Computed values

Formula, System, Method, Remark, Thermodynamically stable charge state for E_F at the Si CBM [e]
a Si vacancy near the interface of Si4O5N2 on Si(001), "0.6 Å into the Si from interface 2, at a site bonded to 2 O + 2 Si", HSE06, one site in one model; shallow levels aren't counted; a nearby site is lower; a lower state of another sort isn't counted; the defect moves or rebonds away from this site; includes a wider rearrangement of the stack; probably a metastable form, -2